DFT results

According to DFT (LDA), In2AlGaSSe3 [Pm, No. 6] (remark: doubtful: it includes the strain energy of another functional's geometry) has an E_mix (ref. In2Ga2SSe3 and In2Al2SSe3, both Pm) of -6.282 meV/atom.